Calculations on Fe2ZnSi in P4/mmm with PBEsol+SOC yield a density of states within about 0.2 eV of the Fermi level of 0.892 states/eV per atom, a largest spin moment on one atom of 0.711 μB and a largest orbital moment on one atom, in size of 0.033 μB.
Calculations on ZrHfCN in No. 99 with optB86b-vdW yield a volume of 12.2 Å³ per atom.
Calculations on monoclinic Te₂SeSO₈ in Cm ([010] axis strained by +1%, remaining dimensions unchanged) with PET-OMat-S (machine-learned potential) yield an energy relative to the unstrained cell of 1.015 meV/atom and a uniaxial stress, positive in tension of 1.930 GPa.
With HSE06+D3, we obtain for SbSeI in P63mc a density of 5.476 g/cm³, a mean distance to the nearest neighbour of 2.904 Å, a lattice constant a of 4.098 Å, a lattice constant c of 13.66 Å and a mean distance from the I site to its 3 nearest neighbours of 3.156 Å. As measured, SbSeI (Pnma) has a density of 5.88 g/cm³ (298 K, X-ray).
With PET-OMat-S (machine-learned potential), we obtain for ZnTiSc<sub>2</sub>N in No. 123 a volume of 15.9 Å³ per atom.
Calculations on LuCs<sub>3</sub>F<sub>6</sub> in No. 225 with WC yield an energy of formation of -3.25 eV per atom.
Calculations on Cd2Mg5S4Se3 in R3m with HSE06 yield a calculated smallest direct gap of 2.371 eV.
With HISS, we obtain for FeAg<sub>2</sub>GeSe<sub>4</sub> in No. 31 (remark: not the ground state) a hole mass (harmonic mean over directions) of 0.395 m_e and a largest spin moment on one atom of 3.636 μB.